Simulation summary

* ZrCo2As2(100) surface [P4/nmm, No. 129], 5.9-Å-thick slab: PBEsol specific surface energy 1.37 J/m²
* Ba5Nb4O15 [P-3m1]: r2SCAN+rVV10 (remark: doubtful: it includes the strain energy of another functional's geometry) ΔE_f -3.22 eV per atom
* Ba2MgPd4In3 [C222, No. 21], La substituting for Ba, substitution level 1/6: r2SCAN ΔE_sub -0.26 eV
* beta-barium fluorozirconate, Br substituting for F (3-fold site), substitution level 1/24: ωB97X calculated maximum gap around the Fermi energy 11.64 eV, calculated E_LUMO − E_HOMO 11.64 eV
* Cs2LiCrBr6(11-20) surface [P-3m1, No. 164], 11.2-Å-thick slab: r2SCAN electron affinity (EA) 4.63 eV
* chalcopyrite-type zinc silicon diphosphide, Br substituting for P, substitution level 1/16: PET-OMAD-S (machine-learned potential) ΔE_sub 1.69 eV
* Na2ThAg2Se4(001) surface [C2/m, No. 12], 13.9-Å-thick slab: r2SCAN ionization potential 4.04 eV
* Y2ZrSb3(110) surface [I4/mmm, No. 139], 12.0-Å-thick slab: SOGGA (remark: doubtful: it includes the strain energy of another functional's geometry) specific surface energy 0.64 J/m²
* AuInCr4S8 [F-43m, No. 216], neutral In on the Cr site, 28-atom host supercell: r2SCAN-L net spin magnetisation per cell 21 Bohr magnetons, maximum spin magnetic moment on a single atom 2.946 Bohr magnetons
* Pt7Cu [Fm-3m, No. 225], Al substituting for Cu, substitution level 1/4: r2SCAN cell parameter a 7.812 Å, doped-site bond distance d_avg, averaged over the 12 nearest neighbours 2.756 Å, change in cell volume per atom 0.256 %
* L12 TaIr3 [Pm-3m], In substituting for Ir, 1 in 24: HSE06 (remark: doubtful: it includes the strain energy of another functional's geometry) ΔE_sub 2.11 eV
* LaTi2Rh2 [I4/mmm], Lu substituting for La, 1 in 5: vdW-DF2 (remark: doubtful: it includes the strain energy of another functional's geometry) ΔE_sub 0.32 eV
* Nb4N5 [I4/m, No. 87], O substituting for N (5-fold site), substitution level 1/20: MS-B86bl (remark: doubtful: it includes the strain energy of another functional's geometry) ΔE_sub -1.90 eV
* Ta3Re3S11Cl [P1, No. 1], near pair: PET-OMat-S (machine-learned potential) (remark: doubtful: it includes the strain energy of another functional's geometry) pair binding energy (negative = bound) 0.471 eV
* GeSi5 [Pm], Al substituting for Ge, 1 in 8: OFR2 (remark: doubtful: it includes the strain energy of another functional's geometry) ΔE_sub 0.51 eV
* Sr2AlGeAs(010) surface [P2_1/m, No. 11], 12.8-Å-thick slab: PBEsol electron affinity (EA) 2.99 eV
* Sc2S(100) surface [P4/nmm, No. 129], 10.8-Å-thick slab: r2SCAN specific surface energy 1.22 J/m²
* Ba2MgCu3As4 [P-4m2, No. 115], neutral Cu-site vacancy (4-fold site), 30-atom supercell, referenced to the pure elements: r2SCAN defect formation enthalpy ΔH_f 0.43 eV
* Rh4Co(11-20) surface [R-3m, No. 166], 5.3-Å-thick slab: PET-OMat-S (machine-learned potential) specific surface energy 2.37 J/m²
* beta-chromium heminitride [P-31m, No. 162], In substituting for Cr, substitution level 1/18: SCAN (remark: doubtful: it includes the strain energy of another functional's geometry) ΔE_sub 2.74 eV
* InAl3AsSb3(010) surface [Cm, No. 8], 10.8-Å-thick slab: r2SCAN specific surface energy 0.56 J/m²
* NiCu7 [P2/m, No. 10], neutral Ni-site vacancy, supercell of 32 atoms, under nickel-rich conditions: HSE06 (remark: doubtful: it includes the strain energy of another functional's geometry) defect formation enthalpy ΔH_f 0.99 eV
* RbLiWO4 [I-4], neutral O vacancy, 28-atom cell: DD-r2SCANH calculated maximum gap around the Fermi energy 5.721 eV, calculated E_LUMO − E_HOMO 5.721 eV
* Ga3AlSe4 [P63mc], neutral Se vacancy (site 2 of 4), 48-atom cell: HSE06+D3(BJ) calculated maximum gap around the Fermi energy 1.056 eV, calculated E_LUMO − E_HOMO 1.056 eV
* CaRhN [P4_2/mmc, No. 131], neutral N-site vacancy, 24-atom supercell, referenced to the pure elements: MACE-MPA-0 (machine-learned potential) defect formation enthalpy ΔH_f 1.81 eV
* KNa3OBr2 [Immm, No. 71]: rSCAN (remark: doubtful) directionally averaged hole effective mass (harmonic mean) 1.597 m_0
* Zr6FeCo5 [Cmmm]: EAM (force field) shear modulus (VRH average) 46.22 GPa, modulus of elasticity (Hill average) 124.6 GPa, Poisson's ratio (Voigt–Reuss–Hill average) 0.348, longitudinal sound velocity v_l (polycrystalline) 5.051 km/s, aggregate shear-wave velocity V_S 2.439 km/s, θ_D from the mean sound velocity 324.0 K
* CsK2Br3(010) surface [Immm, No. 71], 13.7-Å-thick slab: PBEsol specific surface energy 0.09 J/m²
* Ca3InGa(001) surface [Cmcm, No. 63], 10.5-Å-thick slab: r2SCAN+D4 density of states within about 0.2 eV of the Fermi energy 0.602 states/eV per atom
* PdAuAg4(100) surface [C2/m, No. 12], 8.5-Å-thick slab: r2SCAN+SOC density of states within about 0.2 eV of the Fermi energy 0.298 states/eV per atom
* fcc elemental iron: PBEsol+DMFT maximum dynamically screened moment of a d shell in the paramagnetic state 1.650 Bohr magnetons, largest instantaneous d-shell magnetic moment 2.353 Bohr magnetons
* Re2SSe3 [P-1], P substituting for Se (site 2 of 3), 1 in 18: PET-OMat-S+D3(BJ) (machine-learned potential) ΔE_sub 1.08 eV